Within PBEsol, S at the Σ9 (221)[1-10] symmetric tilt grain boundary in fcc Rh (1.15 solute atoms/nm²) (remark: the same calculation in r2SCAN missed its lab check) is found to have a segregation energy at the most favorable segregation site, referenced to the lowest-energy bulk Rh site (negative means segregation is favorable) of -1.69 eV.